{"formula": "a-HfO2/ML-MoS2", "case": "O atom (bonded to 3 Hf at 1.97 to 2.07 Å; 2.5 Å from the defect's centre; 6.5 Å into the amorphous HfO2 from the other interface) at an O vacancy (charge 0; 5.1 Å into the amorphous HfO2 from the interface) in a stack", "xc": "PBEsol ΔSCF on HSE06+D3(BJ) geometries", "remark": "atoms' shifts narrowly missed their lab check; one small model of the interface", "O 1s binding energy shift relative to the average inside the defect-free amorphous HfO2 [eV]": 0.16, "initial-state O 1s CLS vs. the mean line of the defect-free a-HfO2 interior [eV]": 0.14, "core-hole relaxation contribution to the O 1s chemical shift vs. the defect-free a-HfO2 interior average [eV]": 0.02}
{"formula": "W(110)–amorphous SiO2–W(110) junction with O added at an areal density of 1.8 nm⁻²", "case": "O atom (bonded to 2 Si at 1.63 Å and 1 La at 2.71 Å; bonded to the added La; 4.5 Å into the amorphous SiO2 from the electrode's outer plane) at La on Si's site (3.0 Å into the amorphous SiO2 from the electrode's outer plane) in a stack", "xc": "PBEsol ΔSCF on r2SCAN geometries", "remark": "atoms' shifts narrowly missed their lab check; one small model of the interface; the stack has a lower, rebuilt form; includes a wider rearrangement of the stack; atoms move off their sites", "O 1s binding energy shift with respect to the same atom without the defect [eV]": 0.73, "initial-state O 1s binding energy shift relative to the same atom in the defect-free structure [eV]": 0.92, "final-state term of ΔE_B(O 1s) relative to the same atom in the defect-free model [eV]": -0.19}
{"formula": "amorphous HfO2/amorphous InGa3Zn2O8 heterostructure", "case": "O atom (bonded to 1 H at 0.96 Å and 2 Ga at 1.86 to 1.99 Å; bonded to the added H; 3.7 Å into the amorphous InGa3Zn2O8 from the interface) at an O vacancy with added H (charge +3; 4.2 Å into the amorphous InGa3Zn2O8 from the interface) in a stack", "xc": "PBEsol ΔSCF on HSE06 geometries", "remark": "atoms' shifts narrowly missed their lab check; one small model of the interface; includes a wider rearrangement of the stack; atoms move off their sites; the passivant doesn't stay bonded at the defect", "O 1s binding energy shift relative to the average inside the defect-free amorphous InGa3Zn2O8 [eV]": 1.82, "initial-state O 1s CLS vs. the mean line of the defect-free a-InGa3Zn2O8 interior [eV]": 0.95, "core-hole relaxation contribution to the O 1s chemical shift vs. the defect-free a-InGa3Zn2O8 interior average [eV]": 0.87}
{"formula": "amorphous In-Ga-O with In:Ga = 2:1", "case": "O atom (neighbours Ga at 2.00 Å (which has 6 O), In at 2.09 Å (6 O), In at 2.14 Å (6 O), In at 2.24 Å (6 O)), pristine, quenched model 3", "xc": "HSE06 ΔSCF on r2SCAN geometries", "remark": "not checked against measurements; a learned potential made the glass", "O 1s binding energy relative to the average for oxygen in the defect-free film [eV]": -0.37}
{"formula": "SiO2-covered Si(001) (model #3)", "case": "O atom (bonded to 2 Si at 1.60 Å with an angle of 156°; 3.2 Å from the defect's centre; 4.6 Å into the amorphous SiO2 from the other interface) at an O dangling bond (backed by one Si) with Cl in place of the O (charge 0; 5.5 Å into the amorphous SiO2 from the interface) in a stack", "xc": "HSE06 ΔSCF", "remark": "atoms' shifts narrowly missed their lab check; one small model of the interface", "O 1s binding energy shift relative to the average inside the defect-free amorphous SiO2 [eV]": -0.13}
{"formula": "amorphous In-Ga-Zn oxide (In:Ga:Zn = 1:4:1)", "case": "O atom (of a hydroxyl; neighbours Ga at 2.06 Å (which has 5 O), In at 2.12 Å (5 O); H at 0.993 Å; 0.99 Å from the defect) at interstitial H (charge -1; as a hydroxyl; nearest metals Ga at 2.4 Å, In at 2.4 Å, Ga at 2.5 Å, Zn at 2.6 Å and Ga at 2.7 Å)", "xc": "r2SCAN ΔSCF", "remark": "a learned potential made the glass; metals trap two of the electrons, and in HSE06 such forms are almost never as stable as charge +1; without the cell's charged background, about 0.2 eV higher per unit of positive charge", "O 1s binding energy relative to the average for oxygen in the defect-free film [eV]": 0.50}
{"formula": "monoclinic HfO2(001) film on an amorphous SiO2 substrate", "case": "O atom (bonded to 2 Hf at 1.89 to 2.01 Å with an angle of 116°; 2.7 Å from the defect's centre; 0.3 Å into the monoclinic HfO2 from the interface) at interstitial H (charge -1; 0.4 Å into the monoclinic HfO2 from the interface) in a stack", "xc": "HSE06 ΔSCF", "remark": "atoms' shifts narrowly missed their lab check; one small model of the interface", "O 1s binding energy shift with respect to the same atom without the defect [eV]": -0.50}
{"formula": "α-quartz O2Si", "case": "pair made of Si-site Hf and an O vacancy (HfSi–VO), charge +2, atom: O with 3 Si at 1.77 to 1.84 Å, 1.8 Å from the defect", "xc": "HSE06 ΔSCF on r2SCAN geometries", "remark": "such values missed their lab check; an unsure alignment", "O 1s core-electron binding energy shift (ΔCEBE) relative to the pristine lattice [eV]": 3.45}